Computed values

formula; symmetry; theory; remark; ΔHf [eV/atom]
Mo₂NbSSe₅; Cm; DFT-LDA; doubtful: it includes the strain energy of another functional's geometry; -0.9
Al₈CoNiPt₂Ru₄; I4/mmm; HSE06 hybrid DFT; doubtful: it includes the strain energy of another functional's geometry; -1.0
AuNi₃Sb₈; R3̄; DFT (PBEsol); -; -0.2
Mg4AgGa5; P4/mmm; PET-MAD-S 1.6 (machine-learned potential); -; -0.1